Calculations on the surface reaction CH$_{2}$CC_ads → CHCC_ads + H_ads on single-crystal Mo(110) with RPBE//rev-vdW-DF2 (remark: not checked against measurements) yield a surface reaction energy ΔE, each adsorbate in its own cell of -0.24 eV.
With rev-vdW-DF2//r2SCAN+rVV10, we obtain for the reaction [C5H7O2]* + HfCp2Cl2 → Cl* + [C5H7O2]Hf(C5H5)2Cl* (HfCp2Cl2 = dichlorobis(cyclopentadienyl)hafnium) at a full inhibitor layer of acetylacetone (enol) (bound by Hacac → C5H7O2* + ½ H2; 2.5 per nm²) on clean ruthenium (0001) surface (1.57 nm² cell) (remark: not checked against measurements) a reaction energy to the adsorbed products, relative to the separated reactants of -1.05 eV.
Calculations on the reaction Mo(NMe2)4 → Mo(NMe2)3* + NMe2* (with one of the surface's O pulled off it and onto the Mo; Mo(NMe2)4 = tetrakis(dimethylamido)molybdenum) on amorphous MoO$_{3}$ with 4.1 OH/nm² (model of the native oxide on Mo) (1.46 nm² cell) with rev-vdW-DF2//r2SCAN+rVV10 (remark: not checked against measurements; one patch of a glass that a learned potential made) yield a reaction energy to the adsorbed products, relative to the separated reactants of -3.46 eV.
Calculations on the surface reaction BH$_{2}$Cl_ads → BHCl_ads + H_ads on single-crystal Rh(111) with r2SCAN+rVV10//rev-vdW-DF2 (remark: not checked against measurements; the slab's lower magnetic state isn't used) yield a surface reaction energy ΔE, each adsorbate in its own cell of 0.34 eV.
With r2SCAN+rVV10//rev-vdW-DF2, we obtain for the surface reaction CH$_{3}$C(CH$_{2}$)N* + O* ⟶ CH$_{3}$C(CH)N* + OH* on the W(110) slab (remark: not checked against measurements) a surface reaction energy ΔE, each adsorbate in its own cell of 0.77 eV.
Calculations on the ligand transfer O* + CCl4 → O-CCl3* + Cl*, which hands Cl to a top Sn atom (originally bonded to 5 O) on clean rutile SnO$_{2}$(110) surface (1.29 nm² cell) with HSE06-D3(BJ)//r2SCAN+rVV10 (remark: not checked against measurements; other bonds change too; sensitive to the slab's thickness) yield a ΔE$_{rxn}$ (separated reactants → product) of -3.66 eV.
With PBE0-D3(BJ) on r2SCAN+rVV10 geometries, we obtain for the reaction Si-O + H2O → Si-OH + H-O of one molecule with one Si-O bond in amorphous Al$_{2}$SiO$_{5}$ network (at one 1.61 Å bond picked as typical, with the attacked Si bonded to 4 O, and the leaving O to 2 Si at an angle of 144° to the bond) (remark: the same calculation in r2SCAN+rVV10 missed its lab check on reaction energies; a learned potential made the glass; the search is unsure in glasses with a metal) a reaction energy relative to the gas-phase molecule and the pristine glass (negative = exothermic) of 0.43 eV.
Calculations on the surface reaction OC(O)CFO_ads → OC(O)CO_ads + F_ads on single-crystal Cu(111) with optB88-vdW//rev-vdW-DF2 (remark: not checked against measurements) yield a surface reaction energy ΔE, each adsorbate in its own cell of 0.51 eV.